{"compound": "LiF", "space_group": "Fm-3m", "system": "in shear on (110) along [1-10], other stresses relaxed", "method": "PBEsol", "true shear stress (at 1.4% shear strain) [GPa]": 0.58, "true shear stress (at 3.5% shear strain) [GPa]": 1.43, "true shear stress (at 7% shear strain) [GPa]": 2.75, "true shear stress (at 10.5% shear strain) [GPa]": 3.88}
{"compound": "Ga₇AlAs₈ (gallium aluminum arsenide)", "space_group": "F-43m", "system": "Pt on the Ga site, ordered alloy, Wyckoff position 4a, coordinated by 4 As at an average distance of 2.46 Å", "method": "r²SCAN with HSE06 band edges", "zero phonon line (hole capture at charge -1) [eV]": 0.82, "relaxation energy (hole capture at charge -1) [eV]": 0.08, "emission width at 300 K (hole capture at charge -1) [eV]": 0.15}
{"compound": "N on O's site near the interface of amorphous HfO2 on amorphous In3GaZn2O8", "system": "0.5 Å into the amorphous In3GaZn2O8 from interface 1, at a site bonded to 1 Ga + 1 Hf + 1 Zn", "method": "HSE06", "remark": "one site in one model; a metastable level; the glass itself may hold the carrier; includes a wider rearrangement of the stack; not converged with the cell's size; its depth differs with its charge; this method missed its lab check; includes rebonding", "vertical level above valence band of amorphous In3GaZn2O8 (charge +4 to +5) [eV]": 0.36, "relaxation energy after the vertical transition (charge +4 to +5) [eV]": 1.67, "mass-weighted displacement ΔQ between the charge states (+5/+4) [amu^½ Å]": 5.8}
{"compound": "4H-silicon carbide", "system": "Zn interstitial, 4H polytype, neutral charge state, defect concentration 1 × 10²⁰ cm⁻³, directionally averaged", "method": "PBEsol (partly with r²SCAN force constants) + T-matrix and Boltzmann transport", "remark": "the same calculation in r2SCAN missed its lab check; from a small supercell, whose images affect the defect strongly", "lattice thermal conductivity at 300 K (with only the defect's force-constant change, as if it had no mass) [W/(m K)]": 253}
{"compound": "a-GaZnO (Ga:Zn = 2:1)", "system": "O atom (neighbours Ga at 1.83 Å (which has 4 O), Ga at 1.93 Å (4 O), Ga at 2.11 Å (5 O); 1.51 Å from the defect) at an O vacancy (charge +2; the missing O was bonded to 3 Ga; nearest metals Ga at 1.9 Å, Ga at 1.9 Å, Ga at 2.1 Å, Ga at 3.2 Å and Zn at 3.5 Å)", "method": "LAK ΔSCF on r²SCAN geometries", "remark": "not checked against measurements; a learned potential made the glass; includes a lasting rearrangement of the glass; without the cell's charged background, about 0.2 eV higher per unit of positive charge", "core-level O 1s binding-energy shift (relative to its element's mean in the defect-free film) [eV]": 0.45}
{"compound": "*Co(CO)₃(NO) decomposition to *Co(CO)₃ + *NO over the Si-terminated (111) facet of CoSi₂ already covered by 5.4 Co adatoms per nm²", "system": "surface cell area 1.12 nm²", "method": "optB88-vdW//rev-vdW-DF2", "remark": "the same calculation in rev-vdW-DF2 missed its lab check on clean surfaces' barriers; an adsorbed state may be short-lived; it may split as it lands", "activation barrier from the adsorbed reactant [eV]": 0.76}
{"compound": "Ge(100)-(2×1), with one OH and one H on each dimer, and every OH on the same side of the row", "system": "N atom (in C6H18N3Zr; bonded to 2 C and Zr; one of 3 alike) of the adsorbed product of the step O-H* + Zr(NMe2)4 → O-Zr(NMe2)3* + HNMe2, coverage 0.78 per nm²", "method": "r²SCAN+rVV10", "remark": "the product may have lower forms", "bond length N-C [Å]": 1.45, "bond length N-Zr [Å]": 2.04, "height above the adsorbate-free surface's top heavy atom [Å]": 3.2}
{"compound": "the gas-phase protolysis Al(CH3)2Cl + PH3 → Al(CH3)(PH2)Cl + CH4", "method": "transition-state theory with Eckart tunneling on CCSD(T)//ωB97X-D3(BJ)", "remark": "the same calculation in ωB97M-V missed its lab check on rates", "log10 of the rate constant in cm³ molecule⁻¹ s⁻¹ (100 °C, high-pressure limit)": -28.1, "log10 of the rate constant in cm³ molecule⁻¹ s⁻¹ (200 °C, high-pressure limit)": -25.1, "log10 of the rate constant in cm³ molecule⁻¹ s⁻¹ (300 °C, high-pressure limit)": -23.0, "log10 of the rate constant in cm³ molecule⁻¹ s⁻¹ (400 °C, high-pressure limit)": -21.5}